Computed values

When CaMgFe4O8 (space group #160) is calculated with rigid-ion Morse (force field) (remark: without LO-TO splitting), the top zone-centre optical mode is 819 cm-1.